Simulation summary

Formula & Symmetry & Theory & Result \\
\hline
GaPtV & P21/m & DFT-r2SCAN & avg. Bader charge (V) 0.87 e; avg. Bader charge (Pt) -1.22 e; avg. Bader charge (Ga) 0.35 e \\
In3Li4O8Rh & R-3m & DFT-r2SCAN & avg. Bader charge (Li) 0.91 e; avg. Bader charge (In) 1.88 e; avg. Bader charge (Rh) 1.26 e; avg. Bader charge (O) -1.32 e \\